Computed values

amorphous oxide of In and Zn in the atomic ratio 1:5, pristine structure | r2SCAN (remark: such values missed their lab check; a learned potential made the glass) | site- and sample-averaged magnitude of the quadrupolar coupling C_Q for ¹⁷O (6 quenched samples) 2.42 MHz | mean absolute ¹⁷O quadrupolar coupling constant C_Q (minimum of 6 quenched samples) 2.32 MHz | average magnitude of the ¹⁷O quadrupole coupling constant C_Q, highest of 6 melt-quenched structures 2.55 MHz | 1σ scatter of the mean quadrupole coupling constant magnitude C_Q of ¹⁷O over 6 quenched samples 0.08 MHz | mean magnitude of the ⁶⁷Zn nuclear quadrupole coupling constant C_Q, averaged over 6 quenched samples 19.9 MHz | mean size of the quadrupole coupling C_Q of ⁶⁷Zn, lowest of 6 quenched samples 18.9 MHz
amorphous oxide of In and Zn in the atomic ratio 2:1, 96 O atoms, pristine, quenched model 4 | LAK on r²SCAN geometries (remark: such values missed their lab check; a learned potential made the glass) | avg. ¹⁷O QCC magnitude (C_Q, all sites) 2.59 MHz | average magnitude of C_Q(¹⁷O) for the 24 O atoms bonded to 3 metals 3.99 MHz | average magnitude of C_Q(¹⁷O) for the 68 O atoms bonded to 4 metals 2.14 MHz | average magnitude of C_Q(¹⁷O) for the 4 O atoms bonded to 5 metals 1.68 MHz
amorphous InGaZnO_x (In/Ga/Zn molar ratio 10/1/1), pristine structure | HSE06 on r²SCAN geometries (remark: such values missed their lab check; a learned potential made the glass) | site- and sample-averaged magnitude of the quadrupolar coupling C_Q for ¹⁷O (7 quenched samples) 3.27 MHz | mean absolute ¹⁷O quadrupolar coupling constant C_Q (minimum of 7 quenched samples) 3.09 MHz | average magnitude of the ¹⁷O quadrupole coupling constant C_Q, highest of 7 melt-quenched structures 3.50 MHz | 1σ scatter of the mean quadrupole coupling constant magnitude C_Q of ¹⁷O over 7 quenched samples 0.13 MHz | mean magnitude of the ⁶⁷Zn nuclear quadrupole coupling constant C_Q, averaged over 7 quenched samples 22.1 MHz | mean size of the quadrupole coupling C_Q of ⁶⁷Zn, lowest of 7 quenched samples 16.3 MHz
amorphous oxide of In and Ga in the atomic ratio 1:1, 108 O atoms, pristine, quenched model 5 | LAK on r²SCAN geometries (remark: such values missed their lab check; a learned potential made the glass) | avg. ¹⁷O QCC magnitude (C_Q, all sites) 4.09 MHz | average magnitude of C_Q(¹⁷O) for the 80 O atoms bonded to 3 metals 4.58 MHz | average magnitude of C_Q(¹⁷O) for the 27 O atoms bonded to 4 metals 2.72 MHz